DFT results

Within r2SCAN+rVV10, an Al atom (in C6H18AlN3; bonded to 3 N, and to Ge of the surface) of reacted Al(NMe2)3 (inserted into a surface Ge-Si bond) on Si0.5Ge0.5(100)-(2×1) slab whose dimer atoms each carry one H (coverage 0.82 per nm²) (remark: one random arrangement of the alloy; other products may be lower) is found to have a minimum bond distance r_min(Al–N) of 1.81 Å, a longest Al–N bond length of 2.05 Å, an Al(adsorbate)-Ge(surface) bond distance of 2.54 Å and a z coordinate relative to the highest non-hydrogen atom of the slab without adsorbate of 2.3 Å.
A surface Al atom (bonded to 3 N, and to N of the adsorbate; 0.1 Å above the adsorbate-free surface's top heavy atom; one of 2 alike) beside intact adsorbed Hf(NEtMe)4 on bare AlN(10-10) (coverage 0.59 per nm²) was studied in r2SCAN+rVV10 (remark: partly dissociated, with a bond stretched by over 18%; at best metastable, as a reacted form is lower), where its minimum bond distance r_min(Al–N) equals 1.80 Å, its longest Al–N bond length equals 1.90 Å and its Al–N(ads) bond length equals 1.97 Å.